crystal  space group  case  method  remark  result
a free-standing (101) film of 6 cation layers cut from tetragonal (P42/nmc) Hf0.5Zr0.5O2  -  indexed on a 3.6 × 3.6 × 5.2 Å cell, Hf and Zr in alternate planes, with 2 H2O taken up on each face, doped with 2 Y for Hf and 1 O vacancy per 45 Å² cell, dopants in the second cation layer at the face with the higher vacuum level before doping  r2SCAN+rVV10  this method missed its lab check  Y seg. energy vs. mid-slab position (favourable when negative) -0.092 eV per Y
the reaction CH2CCH(CH2)O* + O* → CH2CH(O)CCH* + OH* on Ir(100)  -  -  r2SCAN+rVV10//rev-vdW-DF2  not checked against measurements  reaction energy for separately adsorbed reactants and products -0.54 eV
sinoite (Si2N2O)  -  phosphorus-for-silicon substitution (P_Si), total magnetization (μB): 0 for q = -1, 1 for q = -2  r²SCAN  it has rearranged away from the named sites; one charge is never the lowest (negative U)  mass-weighted displacement ΔQ between charge states -1 and -2 4.58 amu^½ Å; maximum ionic displacement between the -1 and -2 charge states 0.57 Å
4H-SiC  P63mc  Ti on Si's site next to interstitial F, 4H polytype, charge 0, spin 1/2, on the quasi-cubic site of Si, about Cs symmetry, nucleus: Si with 4 C at 1.81 to 1.96 Å and 1 Ti at 2.58 Å, 2.58 Å from the atom with the most spin  HSE  this charge is never the stable one; rough, as it's sensitive to the k-mesh; the isotropic part lacks core polarization  ²⁹Si isotropic hf coupling (Axx + Ayy + Azz)/3 -1.30 MHz; axial component b of the ²⁹Si hyperfine tensor (A∥ = a + 2b) -0.91 MHz
the reaction Ni(iPr-amd)2* → Ni(CH3CH(CH3)NC(CH2)NCH(CH3)CH3)(iPr-amd)* + H* on Ni/Si-terminated NiSi(111) precovered with 7.8 Ni per nm²  -  1.54 nm² cell, iPr-amd: N,N'-diisopropylacetamidinate  r2SCAN+rVV10//rev-vdW-DF2  the same calculation in rev-vdW-DF2 missed its lab check on clean surfaces' barriers; the surface itself rearranges; close to its periodic image, so may depend on the cell's size  activation barrier relative to the adsorbed reactant 0.71 eV; transition-state energy relative to the gas-phase reactant -3.85 eV
glassy Y2O3  -  one N2 molecule, at one cell's bottleneck, in a ring of 4 Y and 4 O atoms, centred 1.33 Å from the nearest atom of the undisturbed glass, closest contact N to O 2.00 Å  PBE0-D3(BJ) on r2SCAN+rVV10 geometries  not checked against measurements; a learned potential made the glass; bonds of the glass change; the gas is partly an ion, which semilocal DFT favours; a lower path may be missing  bottleneck energy of the easiest permeation path through the glass, relative to the permeant in vacuum 3.73 eV
clean β-Ga2O3(010)  -  reaction Ga* + Hacnac(g) → Ga(acnac)* + H* (on O) (acnac = 4-iminopent-2-en-2-olate) at a top Ga atom (originally bonded to 3 O), surface unit cell of 1.37 nm²  ωB97M-V//r2SCAN+rVV10  not checked against measurements; the surface is metastable, as it has a lower form  reaction energy for uptake of the ligand -4.01 eV
ferroelectric orthorhombic HfO2  -  silicon-carbon pair (Si_Hf–C_O), charge +1, spin 1/2, on the O site with 4 Hf at a mean 2.18 Å, about C1 symmetry, nucleus: O with 3 Hf at 2.02 to 2.14 Å, 3.14 Å from the atom with the most spin  HSE  the electron may be partly the host's own  smallest-magnitude principal value of the ¹⁷O hyperfine tensor -4.57 MHz; principal component of A(¹⁷O) with the second-largest magnitude -4.58 MHz; principal component of A(¹⁷O) with the largest absolute value -13.9 MHz; core-polarisation term of the isotropic ¹⁷O HFCC 2.33 MHz
adsorbed Ti 4-mer on clean rutile-type TiO2(110)  -  no reaction with the surface  r2SCAN+rVV10  this method missed its lab check; a larger cell may hold a lower, longer shape; rests on an intact structure that is metastable against reacting with the surface; its magnetic state differs between methods; depends on the slab's thickness  energy of the non-flat (heaped or upright) geometry referenced to the flat-lying geometry 2.12 eV
Sn solute atom at a CSL interface of Cu(111) and W(110)  -  area per solute 1.11 nm², surface cell ratio 10:8, relative rotation 5.3°, residual W strain -0.3% / -2.3%  r²SCAN  this method missed its lab check; an idealized interface, with no sites tried inside the W; the conductor would break within itself first  change in ideal work of separation per segregant atom, Rice-Wang thermodynamic model, segregant on the W fracture surface (negative if embrittling) -1.39 eV; segregation-induced change in ideal work of fracture per unit area, solute ending up on the W fracture surface -0.20 J/m²
4-atom Mg cluster on the Al(111) surface  -  most stable structure located, not reacted with the substrate  r2SCAN+rVV10  this method missed its lab check; the program warned about an electronic state  detachment energy of one atom to an isolated adatom 0.45 eV
reaction Ru(acac)* → Ru* + acac* on Al/Ru-terminated RuAl(110)  -  acac: acetylacetonate  rev-vdW-DF2  this method missed its lab check  activation barrier relative to the adsorbed reactant 0.48 eV
Si0.5Ge0.5(100)-(2×1) surface, each dimer atom capped by one Cl  -  etch step (*Ge)SiCl3 + Cl(g) → *Ge• + SiCl4(g) (Cl• breaking the last Si-Ge back bond, from the Si side; once the site has reacted with 2 Cl2), at a site where one Si atom starts bonded to Cl at 2.07, Cl at 2.07, Cl at 2.09, Cl at 2.68, Ge at 2.55 Å, 1.22 nm² cell  HSE06-D3(BJ)//r2SCAN+rVV10 with a ωB97M-V cluster correction  not checked against measurements; includes the strain of a crowded layer; one random arrangement of the alloy; without the halogen atom's spin-orbit coupling  ΔE_ads before reaction (negative if bound) -0.29 eV
uncovered (111) face of platinum  -  surface Pt atom (bonded to 2 H and 9 Pt; 0.1 Å above the adsorbate-free surface's top heavy atom) beside reacted SiH4 (split into SiH (on Pt) and 3 × H (on Pt)), θ = 0.94 nm⁻²  PBEsol ΔSCF on r2SCAN+rVV10 geometries  its lab check passed, but had no case like this; other products may be lower  BE(Pt 4f7/2) relative to the Fermi edge with single-line experimental calibration 70.98 eV; Pt 4f7/2 CLS relative to the substrate component -0.09 eV
amorphous gallium zinc oxide with an atomic Ga:Zn ratio of 1:5  -  O atom (bonded to 4 Zn at 1.96 to 2.03 Å) (the 2nd highest in coupling of 3 such), defect-free quenched configuration #7  LAK on r2SCAN geometries  such values missed their lab check; a learned potential made the glass  ¹⁷O quadrupolar coupling constant C_Q -2.26 MHz
α-cristobalite SiO2(101) with 4.9 single silanols per nm²  -  reaction O-WF5* + tBuOH → O-WF4(OtBu)* + HF (co-reactant's ligand exchange; following O-H* + WF6 → O-WF5* + HF; the grafted W is bonded to one O of the surface), 1.63 nm² cell  HSE06-D3(BJ)//r2SCAN+rVV10 with a ωB97M-V cluster correction  r2SCAN+rVV10 missed its lab check on barriers; a higher saddle may lie on the way  E(TS) − E(adsorbed reactants) 1.25 eV; TS energy relative to isolated reactants 0.25 eV; reverse activation barrier Ea,r with respect to the adsorbed products 0.84 eV
amorphous In-Ga-Zn-O (In:Ga:Zn = 3:1:1)  -  In atom (bonded to 4 O; to 5 O without the defect; 3.67 Å from the defect) at interstitial H (charge +1; as a hydroxyl; nearest metals Ga at 2.4 Å, Zn at 2.4 Å, Zn at 2.7 Å, In at 3.0 Å and In at 3.2 Å)  r²SCAN  not checked against measurements; a learned potential made the glass; without the cell's charged background, about 0.2 eV higher per unit of positive charge; with the core hole its sign may differ  ΔEB(In 1s, initial state) with respect to the pristine-film In average 0.38 eV; ΔEB(In 1s, initial state) with respect to the same site in the defect-free cell 0.06 eV
hydroxylated alpha-Al2O3 (0001) carrying 15.3 × 10¹⁴ bridging OH/cm²  -  loss peak (mostly the symmetric C-H stretch of CH3 bonded to N) in the infrared difference spectrum (after less before, reacting groups only, field normal to the surface, 20 cm-1 line width) of the step O-H* + O-SiMe2(NMe2)* → (O)2SiMe2* + HNMe2 (earlier: SiMe2(NMe2)2 binds at O-H and loses NMe2 as HNMe2), 1.4 nm² supercell  r2SCAN+rVV10  such values missed their lab check in r2SCAN+rVV10; the product may have lower forms  harmonic frequency 2941 1/cm
ZnTe  F-43m  interstitial Ag, in the growth that favours it most, with chemical potentials relative to the elements of 0 eV for Ag  r2SCAN+rVV10 with HSE06 band edges  a lower state may be missing; the guest may have taken a host atom's site; not checked against measurements  formation energy (charge -1, Fermi level at VBM) 4.14 eV
(0001) face of beta-Si3N4 carrying 6.0 NH2 and 6.0 NH groups per square nanometer  -  etch step (*N)ZrF3 + HF(g) + H2O(g) → *NH + H2O(g) + ZrF4(g) (HF breaking the last Zr-N back bond, with H2O as the proton's relay; once the site has reacted with 2 HF; Zr in place of the reacting Si atom; the site also has a dative bond to *NH2), 1.50 nm² supercell  HSE06-D3(BJ)//r2SCAN+rVV10 with a ωB97M-V cluster correction  r2SCAN+rVV10 missed its lab check on barriers; a higher saddle may lie on the way  E(TS) − E(adsorbed reactants) 1.15 eV; TS energy relative to isolated reactants -0.31 eV; reverse activation barrier with respect to the adsorbed final state 1.81 eV; largest forward energy span between any two states of the reaction profile, including desorption 2.63 eV
amorphous In-Ga-Zn oxide (In:Ga:Zn = 2:3:1)  -  O atom (bonded to 1 In, 1 Ga and 1 Zn at 1.82 to 2.08 Å), defect-free, quenched sample 3  LAK on r2SCAN geometries  such values missed their lab check; a learned potential made the glass  ¹⁷O quadrupolar coupling constant C_Q 4.16 MHz
In-substituted m-phase ZrO2 (P21/c) with an In cation fraction of 6.25% and a compensating O-vacancy fraction of 1.56%  -  εxx = εyy = +2% referred to the polar phase's (111) plane, this phase's own lowest-energy orientation, one SQS realization, Zr30In2O63  GGA-PBEsol  not checked against measurements  ΔE vs. polar Pca21 film -15.3 meV per formula unit
a-In-W-O (In:W = 14:1) containing an H_i defect  -  156-atom supercell, sample 3, EF at the CBM, referenced to ½H2  HSE06 (relaxed in HSE06)  a learned potential made the glass; the activation energy is too high, to judge by measurements on In-Ga-Zn oxides  ΔEf(min) + ΔEm(long-range) for charge state +1 -0.19 eV
wurtzite Zn0.67Mg0.33O with Si on 2.08% of the cation sites and compensating vacancies on 2.08% of the cation sites  -  stress-free, one quasi-random Zn30Mg16SiO48 cell, uniform polarization reversal through the layered hexagonal structure  r2SCAN+rVV10  not checked against measurements  ΔEsw (switching barrier) 43.7 meV per formula unit; energy of the switched state relative to the initial state, with the dopant sites unchanged 0.9 meV per formula unit; ferroelectric polarization Ps along c, half of the total reversal 2P_s 81.9 μC/cm²